Computed values

Calculations on monoclinic La3PO3 [C2/m] with r2SCAN shifted to the HSE06 gap yield a calculated absorption onset energy minus bandgap of 0.11 eV, an absorption threshold for vertical transitions at α = 10 μm⁻¹ of 2.37 eV and an ideal solar cell efficiency for a 0.5 μm thick absorber with direct absorption only of 21.4 %.
With r2SCAN, we obtain for cubic Al10Nb [Fd-3m] a Nb–Al nearest-neighbor distance of 2.59 angstrom and a nearest-neighbour Al–Al distance of 2.66 angstrom.
Calculations on Rb3AlCl6 [P21/c] with r2SCAN+rVV10 yield an electron DOS mass mde of 0.44 mₑ, a conduction band effective density of states Nc at 300 K of 7.3e+18 per cm³, a CB1–CB2 separation of 0.49 eV, a hole eff. mass of 19 mₑ, a mh* (DOS) of 16 mₑ and a VB effective density of states at 300 K of 1.6e+21 per cm³.
Calculations on orthorhombic GeRuS [Pmn2_1] with r2SCAN yield a Ru–S nearest-neighbor distance of 2.32 angstrom and a Ge–Ru nearest-neighbor distance of 2.38 angstrom.
Calculations on orthorhombic RbMgN2H3 [Pnma] with r2SCAN+rVV10 yield a N–H nearest-neighbor distance of 1.02 angstrom, a Mg–N nearest-neighbor distance of 2.09 angstrom and a Rb–N nearest-neighbor distance of 2.99 angstrom.
Calculations on hexagonal NiSrSb [P6_3/mmc] with r2SCAN+rVV10 yield a stiffness matrix element C11 of 124 GPa, a stiffness matrix element C12 of 63.9 GPa, a stiffness matrix element C13 of 36.3 GPa, a stiffness matrix element C33 of 79.5 GPa and a stiffness matrix element C44 of 32.3 GPa.
Calculations on monoclinic MoCuRbCl6 [C2] with r2SCAN+U+rVV10 yield an electron DOS mass mde of 11 mₑ, a conduction band effective density of states Nc at 300 K of 9.2e+20 per cm³, an energy of the next same-spin conduction band above the lowest conduction band of 2.79 eV, a hole eff. mass of 12 mₑ, a mh* (DOS) of 7.9 mₑ and a VB effective density of states at 300 K of 5.6e+20 per cm³.
Calculations on monoclinic C14H9BrN2O2 [P2_1] with r2SCAN+rVV10 yield an electron DOS mass mde of 11 mₑ, a conduction band effective density of states Nc at 300 K of 8.9e+20 per cm³, a CB1–CB2 separation of 0.00 eV, a hole eff. mass of 6.2 mₑ, a mh* (DOS) of 12 mₑ and a VB effective density of states at 300 K of 1e+21 per cm³.